DFT results

Calculations on the (210) surface of Ta3Co (space group Pm-3n) with r2SCAN meta-GGA yield a surface energy γ of 2.94 J/m2.
Calculations on ZrNiHg (space group Cmcm) with r2SCAN meta-GGA yield a cell volume per atom of 17.9 Å3/atom.
With r2SCAN meta-GGA, we obtain for Zr4Pt2C(111) surface (space group Fd-3m) a surface energy γ of 1.92 J/m2.
With r2SCAN+rVV10, we obtain for Ca6Mg2Cd (space group P42/mnm) a cell volume per atom of 34.0 Å3/atom.
Calculations on Cu7Ag3(001) surface (space group P4/mmm) with r2SCAN meta-GGA yield a surface energy γ of 1.00 J/m2.
With r2SCAN+rVV10, we obtain for Ga2Te3 (digallium tritelluride) (space group Cc) a cell volume per atom of 31.2 Å3/atom.
Calculations on BaPd2O4 (space group I41/a) with r2SCAN meta-GGA yield a cell volume per atom of 14.6 Å3/atom.
With r2SCAN meta-GGA, we obtain for Ni4B3 (space group Pnma) a calculated band gap of 0.00 eV.